DFT results

According to r2SCAN meta-GGA, WRu3Ga2 (P4/mmm) has a B0 of 248 GPa.
At the r2SCAN+rVV10 level, YInSeS (P-6m2) shows an energy above the hull (EAH) of 73 meV per atom, a cohesive energy (E_coh) of 4.75 eV/atom and a crystal density of 4.92 g/cm^3.
At the r2SCAN+rVV10 level, Tl3Pu2O7 (Cmmm) shows an ωp of 1.28 eV, an RMS Fermi velocity of 1.89 ×10⁵ m/s, a ρ0 × λ of 58.9 ×10⁻¹⁶ Ω m², a ħω_p,min of 0.04 eV, a Drude plasma energy (maximum over directions) of 1.94 eV and a resistivity × MFP along the best axis of 26.2 ×10⁻¹⁶ Ω m².
According to HSE06 hybrid DFT, La4Al2O9 (P2_1/c) has a calculated E_gap of 5.71 eV.